## Ba3LaAg4 [P4/mmm, no. 123]
optB88-vdW results
electronic DOS in a window of about ±0.2 eV centered on the Fermi energy: 0.965 states/eV per atom

## ZrNi2Sn [Fm-3m], (110) surface, 11.0 Å film
DFT (r2SCAN) results
electronic DOS in a window of about ±0.2 eV centered on the Fermi energy: 0.739 states/eV per atom